We ran r2SCAN on LaYO2CN2 [P3m1] and found that its effective mass of holes in the a–b plane is 10 m₀ and its c-axis hole effective mass is 0.87 m₀.
When BaSrTeSe [R3m] is calculated with r2SCAN+rVV10, the effective mass of holes in the a–b plane is 0.67 m₀ and the c-axis hole effective mass is 1.0 m₀.